Simulation summary

We ran r2SCAN meta-GGA on Mg3ZnS4 in Pmn21 (temperature: 300) and found that its κ_L,c(300 K) from DFT (r2SCAN) + phonon BTE is 14.48 W/(m K).
When Sc₅Si₆ in Cmmm, No. 65 is calculated with r2SCAN+rVV10, the ΔH_f is -0.78 eV/atom.
When CsErCdTe3 in Cmcm is calculated with HSEsol, the mass per unit volume is 6.08 g/cm3 and the formation energy ΔE_cp relative to the most competing phases is -13 meV per atom. Experiment gives it a density of 6.016 g/cm³ (orthorhombic, X-ray density).
When scandium disilicate in P2₁/m, No. 11 is calculated with HSE06 hybrid DFT, the theoretical electronic band gap is 6.57 eV.
When GeIn₄S₃ in I4/mmm, No. 139 is calculated with r2SCAN meta-GGA, the r.m.s. velocity on the Fermi surface is 9.22 10⁵ m/s.
When a (112)-oriented surface of Co₃Pt₈ in C2/m, No. 12 is calculated with r2SCAN meta-GGA, the WF is 5.14 eV.
When alpha-cuprous aluminum tetrachloride is calculated with r2SCAN with the gap of HSE06, with independent particles, the imaginary part of the film's refractive index at 193 nm is 0.29 and the Re(ñ) of the film at 193 nm is 1.98.
When a (113̄)-oriented surface of double perovskite lanthanum zinc titanate is calculated with r2SCAN meta-GGA, the surface energy per unit area is 1.12 J/m².
We ran Meep, on r2SCAN on ZnSn2 in I4/mcm and found that its WGP extinction ratio at 365 nm is 29.8 dB and its transmission of the wire grid at 365 nm is 87 %.
We ran r2SCAN meta-GGA on Ge₃Y₄ in I4̄3d, No. 220 and found that its spectral width of the hyperbolic region is 0.00 eV, its chroma C* is 8, its lightness index L* is 73.4, its a* is -1, its b* is 8 and its solar absorption efficiency of a flat surface is 51 %.
When chalcopyrite copper gallium telluride (temperature: 300) is calculated with GGA-PBEsol, the largest principal value of the PBEsol BTE lattice thermal conductivity tensor at 300 K is 12.95 W/(m K), the κ_l,avg (300 K, isotopically pure, BTE, PBEsol) is 13.22 W/(m K), the relative contribution of four-phonon processes to the scattering of heat-carrying modes at 300 K, from the Boltzmann transport equation with the PBEsol functional is 17.0 %, the MFP above which phonons contribute half of κ_L at 300 K from the Boltzmann transport equation with PBEsol is 188.3 nm, the lattice thermal conductivity along the a axis at 300 K from the Boltzmann transport equation with the PBEsol functional is 12.95 W/(m K) and the κ_L along b at 300 K (BTE, PBEsol) is 12.95 W/(m K). Experiment gives CuGaTe2 (I-42d) a thermal conductivity of 0.064 W/(cm K) (chalcopyrite).
When NdTe₃Tm in Pnma, No. 62 is calculated with r2SCAN+rVV10, the largest eigenvalue of κ_lat (r2SCAN, phonon BTE, T = 300 K) is 1.35 W/(m K).
We ran r2SCAN+U on CuF₂O₃W in P2₁/m, No. 11 (remark: without scattering by spins) and found that its lattice thermal conductivity along the a axis at 300 K from the Boltzmann transport equation with r2SCAN+U is 3.82 W/(m K), its lattice thermal conductivity along the b axis at 300 K (BTE, r2SCAN+U) is 2.23 W/(m K), its r²SCAN+U Boltzmann transport lattice thermal conductivity κ_lat along [001] at 300 K is 3.85 W/(m K), its lattice thermal conductivity along the most conductive direction at 300 K (BTE, r2SCAN+U) is 4.45 W/(m K) and its average lattice thermal conductivity of the isotopically pure crystal at 300 K (BTE, r2SCAN+U) is 3.15 W/(m K).
We ran r2SCAN meta-GGA on OSbSc₂ in Pmmn, No. 59 and found that its ΔH_f is -2.17 eV/atom.
When CaHNaO₄Si in P2₁, No. 4 is calculated with r2SCANh (remark: without LO-TO splitting), the maximum zone-center phonon frequency (no LO-TO splitting) is 2628 cm^-1.
When Mg₆MnO₈Zn in P4/mmm, No. 123 is calculated with r2SCAN+U, the elastic shear modulus is 114 GPa and the modulus of elasticity is 278 GPa.
When a (100)-oriented surface of O₆OsSr₂Ta in C2/m, No. 12 is calculated with r2SCAN meta-GGA, the surface energy per unit area is 1.35 J/m².
We ran Boltzmann equation in r2SCAN+U on MgMnO3 in R-3 (remark: without scattering by spins) and found that its κ_L,max/κ_L,min at 300 K from the r²SCAN+U phonon BTE is 1.33, its r2SCAN+U BTE phonon thermal conductivity κ_ph in the direction of poorest heat conduction at 300 K is 18.34 W/(m K) and its average κ_lat (r2SCAN+U, 300 K) is 22.4 W/(m K).
We ran r2SCAN+U on MgMo₂O₅ in Cmcm, No. 63 and found that its maximum local magnetic moment is 1.01 μ_B, its magnetization is 0.00 T and its energetic preference for ferromagnetism over the lowest-lying alternative ordering is -34 meV per magnetic atom.
We ran r2SCAN+rVV10 on rhombohedral lanthanum aluminate and found that its elastic shear modulus is 113 GPa and its modulus of elasticity is 287 GPa.
When C₂CaHgO₆ in R3̄, No. 148 is calculated with r2SCAN meta-GGA, the theoretical Kane energy E_P of the lowest direct interband transition is 0.05 eV.
We ran anisotropic Eliashberg theory in PBEsol on Ti2CN in R-3m and found that its T_c obtained by solving the anisotropic Eliashberg equations is 1.8 K.
We ran HSE06 hybrid DFT on O₈Pb₃Sr₂ in P6₃mc, No. 186 and found that its theoretical E_g^dir is 2.25 eV.
We ran AMSET (on HSE06's bands) on stannite Cu₂SiTe₄Zn in I4̄2m, No. 121 (wavelength: 980, thickness: 1500, diameter: 30, bias: 3, gap: G0W0, bands: hse06) and found that its electron mobility in the photodiode is 528.9 cm²/Vs and its μ_p in the photodiode is 276.2 cm²/Vs.
When B₆O₁₂SeZn₄ in I4̄3m, No. 217 is calculated with r2SCAN meta-GGA, the mass per unit volume is 4.39 g/cm3, the formation energy ΔE_cp relative to the most competing phases is -20 meV per atom and the E_coh is 5.71 eV/atom.
When MgO₄Te in P2₁/c, No. 14 (temperature: 300) is calculated with Boltzmann equation in r2SCAN, the r²SCAN-calculated mean κ_ph at 300 K is 18.7 W/(m K), the minimum over directions of the lattice thermal conductivity κ_l at 300 K from r2SCAN Boltzmann transport is 13.25 W/(m K), the max-to-min anisotropy ratio of the phonon thermal conductivity at 300 K from r²SCAN BTE calculations is 1.91, the average relative linewidth ⟨Γ/ω⟩ at 300 K from the r2SCAN phonon Boltzmann equation is 0.94 % and the wave-like tunneling fraction of the lattice thermal conductivity at 300 K from the Boltzmann transport equation with r2SCAN is 1.36 %.
We ran r2SCAN+rVV10 on ZnSc2Se4 in Fd-3m and found that its largest eigenvalue of κ_lat (r2SCAN, phonon BTE, T = 300 K) is 6.81 W/(m K) and its phonon thermal conductivity at 50 nm grain size normalized to the bulk value (r2SCAN with dispersion, 300 K) is 42 %.
When InSbSe₂ in R3̄m, No. 166 is calculated with r2SCAN+rVV10, the incompressibility is 45 GPa.
When half-Heusler yttrium platinum antimonide is calculated with HSE06 hybrid DFT, the ΔH_f is -1.43 eV/atom.
When delafossite AgO₂Sc is calculated with HSE06 hybrid DFT, the atomic volume is 13.8 A^3/atom.
When CrPrSe₃ in Pnma, No. 62 is calculated with r2SCAN+rVV10, the mass per unit volume is 6.47 g/cm3 and the formation energy ΔE_cp relative to the most competing phases is -16 meV per atom.
When a (101)-oriented surface of Ag₃PSe₄ in Pmn2₁, No. 31 is calculated with r2SCAN+rVV10, the surface energy per unit area is 0.38 J/m².